When copper substituting for sulfur (CuS) in O3S (space group P21/c, monoclinic) (12.5% Cu substitution) is calculated with PBEsol0, the calculated maximum gap around the Fermi energy is 3.802 eV, the calculated energy gap between occupied and unoccupied states is 1.848 eV, the net spin magnetization integrated over the cell is 3 μB and the maximum atom-resolved spin moment is 1.329 μB.
When a neutral Al-on-Se antisite (site 3 of 8) in InGa2AlSe4 (space group P3m1) (48-atom cell) is calculated with HSE06+D3(BJ) (remark: doubtful: the k-mesh, or the interpolation on it, may be too coarse), the calculated maximum gap around the Fermi energy is 0.502 eV, the net spin magnetization integrated over the cell is 0.000 μB and the maximum atom-resolved spin moment is 0.000 μB.
We ran hybrid DFT (HSE06) on sulfur substituting for bromine (SBr) (site 1 of 2) in ordered AgSn0.5Ge0.5Br3 (space group R3, rhombohedral) (site fraction 1/18) and found that its calculated maximum gap around the Fermi energy is 2.092 eV and its calculated energy gap between occupied and unoccupied states is 0.000 eV.
We ran DFT (r2SCAN) on a neutral antimony-on-bismuth antisite defect (SbBi) in Au2BiRb4Sb (space group Amm2, orthorhombic) (calculated in a cell of 32 atoms) and found that its calculated maximum gap around the Fermi energy is 1.409 eV and its calculated energy gap between occupied and unoccupied states is 1.409 eV.